Simulation summary

Q: What does RPBE give for diffusion of the interstitial B along the (112)[1-10] symmetric tilt grain boundary in C11b MoSi2 (remark: not checked against measurements; a path might leave an antisite behind)?
A: The ΔE_m ([1-10]) is 2.34 eV, the ΔE_m ([11-1]) is 1.69 eV, the minimum migration barrier over directions, relative to the bulk value is -0.10 eV and the migration barrier in the easiest direction minus the bulk's, plus the segregation energy is -1.47 eV.

Task: estimate the binary-encounter-Bethe (BEB) theory on G0W0 levels//ωB97X-D3(BJ) result for gaseous PbCl4 (name: lead tetrachloride) (remark: not checked against measurements; too low, as an outer core shell is left out).
Answer: electron impact energy at maximum σ_ion 67 eV

Q: What does r²SCAN give for a Zn atom (bonded to 6 O; to 5 O without the defect; 3.52 Å from the defect) at interstitial H (charge -1; as a hydroxyl; nearest metals Ga at 2.3 Å, Ga at 2.6 Å, Ga at 2.7 Å, Zn at 3.0 Å and Ga at 3.2 Å) in amorphous GaZnO_x (Ga/Zn = 5/1) (remark: not checked against measurements; a learned potential made the glass; metals trap two of the electrons; includes a lasting rearrangement of the glass; without the cell's charged background, about 0.2 eV higher per unit of positive charge; with the core hole its sign may differ)?
A: The initial-state contribution to the Zn 1s binding energy shift from the average over Zn atoms in the defect-free film is -0.31 eV and the initial-state contribution to the Zn 1s binding energy shift, referenced to the same atom with no defect present is -0.22 eV.

Task: estimate the HSE06 result for a vacancy–Sn defect pair (V_Ga–Sn_In) in CuAu-I ordered InGaAs2 (P-4m2, #115) (alloy with ordered site occupancies, energetically preferred defect structure taken separately for each charge) (remark: not checked against measurements).
Answer: hydrostatic strain-induced shift in formation energy for charge state q = -2 at ΔV/V = -1.5%, with E_F at the valence band maximum -100 meV, hydrostatic strain-induced shift in formation energy for charge state q = -2 at ΔV/V = +1.5%, with E_F at the valence band maximum 81 meV, strain-induced shift in formation energy under -2% in-plane biaxial strain on (001), q = -2, E_F = E_VBM -249 meV, strain-induced shift in formation energy under +2% in-plane biaxial strain on (001), q = -2, E_F = E_VBM 71 meV, formation energy at -1% strain under uniaxial stress along [100] (tetragonal axes) relative to the unstrained crystal, charge state -2, energetically most favourable orientation, Fermi level at the valence band maximum -132 meV and formation energy at +1% strain under uniaxial stress along [100] (tetragonal axes) relative to the unstrained crystal, charge state -2, energetically most favourable orientation, Fermi level at the valence band maximum -31 meV

Task: estimate the GGA-PBEsol result for the band of the O-H stretch of weakly hydrogen-bonded OH bonded to Si (the lower in wavenumber of 2 such; 3 modes per cell) at the reacting site before the step O-SiMe3* + AlCl3 → O-AlCl2* + SiMe3Cl (earlier: SiMe3(NMe2) binds at O-H and loses NMe2 as HNMe2) on SiO2(101) (α-cristobalite, 4.9 single silanols/nm²) (cell covering 1.6 square nanometres) (remark: not checked against measurements).
Answer: infrared intensity I_⊥ (per cell, field perpendicular to the surface plane) 42 km/mol

Task: estimate the harmonic transition-state theory on RPBE//rev-vdW-DF2 result for the loss of one N atom from adsorbed N2O to the Ru(0001) surface, leaving NO* and N*, at a C2H5 precoverage of 4.9 per nm² (1.02 nm² of surface per periodic cell) (remark: the layer has a lower arrangement that the search missed; the layer rearranges into a higher form than its reference, and a lower one may exist; the search may have missed a lower arrangement of the layer).
Answer: base-10 logarithm of the per-site reverse rate constant in s⁻¹ at 300 °C and unit coverages -6.2

Task: estimate the r²SCAN result for an O atom (bonded to 2 In and 2 Ga; 3.50 Å from the defect) at an O vacancy (charge +2; the missing O was bonded to 2 In and 2 Zn; nearest metals In at 2.0 Å, In at 2.2 Å, Zn at 2.6 Å, Zn at 2.9 Å and Zn at 3.1 Å) in In-Ga-Zn oxide (amorphous, 3:1:1 metal atomic ratio) (remark: such values missed their lab check; a learned potential made the glass; includes a lasting rearrangement of the glass; the sign means little, as η is near 1).
Answer: ¹⁷O quadrupolar coupling constant C_Q 1.81 MHz and quadrupolar asymmetry 0.91

Task: estimate the HISS result for Si on Hf's site next to a vacancy of O in HfZrO4 (Pc) (on the O site with 2 Hf + 1 Zr neighbours at a mean 2.11 Å, net spin 0 μB at charge 0 and 1 μB at charge -1, in a metastable form at charge 0) (remark: one vibration describes it poorly; such barriers missed their lab check, and real ones can be far lower).
Answer: classical electron capture barrier at charge 0 from the configuration coordinate diagram 0.00 eV and non-radiative electron-capture barrier by Marcus theory, starting from charge state 0 0.00 eV

Task: estimate the RPBE on r²SCAN geometries result for vacancy-assisted Cr migration in Mo3Al (Pm-3n, #223) (Mo-site substitutional–vacancy pair, vacancy also on the Mo site) (remark: not checked against measurements; an upper bound; activation energies built on it missed their lab check).
Answer: migration energy for three-dimensional diffusion 2.96 eV and energy of the highest solute–vacancy exchange transition state above the lowest-energy solute–vacancy pair 2.72 eV

Q: What does PBE0-D3(BJ)/SMD//B3LYP-D4 give for OH⁻-induced splitting of In(OH)2(H2O)-AsH2 (InAs model cluster) at its In–As bond under aqueous conditions (1 extra explicit H2O, etchant concentration 1 mol/L, hydrolytic mechanism) (remark: this method missed its lab check; the change with temperature is unreliable; the metal has fewer neighbors than in many solids, so may react far more easily than its film; the metal may hold too few waters; with so few waters the barrier may be far off; ωB97M-V's barriers on metals are below measured ones)?
A: The decadic logarithm of the Eyring–Polanyi rate per bond in s⁻¹ at 80 °C with etchant at 1 mol dm⁻³ is -3.8.

Task: estimate the DLPNO-CCSD(T)/CBS//B3LYP-D4 plus ωB97M-V/SMD solvation result for HF2⁻-induced splitting of Si(OSiH3)F2-OSiH3 (SiO2 model cluster) at its Si–O bond under aqueous conditions (1 additional explicit water molecule(s), 1 M etchant, competing associative route other than the lowest path found) (remark: this method missed its lab check; with so few waters the barrier may be far off).
Answer: activation free energy at 25 °C (largest rise from the reactants or any earlier minimum) 50.0 kJ/mol

Task: estimate the r²SCAN result for a H–Sr defect pair (H_i–Sr_La) in rhombohedral perovskite lanthanum aluminum oxide (minimum-energy configuration at every charge state) (remark: rough, as the host's stress is far from linear; the pair may not be bound; not checked against measurements).
Answer: relaxation volume in charge state -2 with the Fermi level at the valence band maximum 6.6 Å^3, Ω_rel for q = -2 with E_F at the conduction-band minimum 8.5 Å^3, dΔE_f/dε for (001) in-plane biaxial strain (positive in tension), q = -2, ε_F = 0 at the VBM -53 meV/%, dE_f/dε for uniaxial stress ∥ [100] (ε > 0 in tension, q = -2, E_F = E_VBM, min. over orientations) -138 meV/% and max ∂E_form/∂ε for [100] uniaxial stress, tension positive, maximum taken over orientations, charge state q = -2, ε_F = VBM 65 meV/%